r2SCAN run on CuInSiS4 (I-4), temperature: 300 finished: κL along c at 300 K (r2SCAN-BTE) = 9.55 W/(m K)
r2SCAN run on fluorite-type In2Au finished: slope of wavenumber versus pressure for the highest mode at the Brillouin zone centre = 4.61 cm⁻¹ per GPa, Grüneisen constant of the highest-wavenumber vibration at the Brillouin zone centre = 2.54, pressure coefficient of the highest-frequency Raman mode = 3.54 cm⁻¹ per GPa, min. mode Gruneisen parameter at Γ (wavenumbers over 50 cm⁻¹) = 2.01, hydrostatic bulk modulus = 65 GPa, ω_max(Γ) without LO-TO splitting = 119 1/cm
r2SCAN run on tetragonal RhFe6Ge (P4/mmm) finished: total magnetic moment per atom = 2.21 Bohr magnetons per atom
r2SCAN+rVV10 run on monoclinic Th3PtTe2 (021) (C2/m) finished: work function = 3.24 eV